Task: estimate the HSE06 at r²SCAN's lattice result for an In dopant on a Zn site complexed with a Li dopant on a Zn site (In_Zn–Li_Zn) in zinc monoselenide (charge state 0, Cs symmetry).
Answer: mean bond length d_Li–Se from the defect Li to its 4 nearest Se atoms (64-atom host supercell, 1×1×1 k-mesh) 2.448 Å